First-principles data

PBEsol on r2SCAN+rVV10 geometries predicts that I41/amd TiO$_2$ (anatase) as a freestanding (101) slab 4 cation layers thick (2 by 1 cell, each surface having taken up 4 HF for every 39 Å²) (remark: not checked against measurements; these methods wrongly put other TiO2 phases below rutile) has an E$_{rel}$ (refs. bulk P42/mnm rutile and free HF, 0 K) of -401.0 meV per cation and an excess energy of the underlying bulk polymorph over bulk rutile (P42/mnm) of -63.4 meV per cation.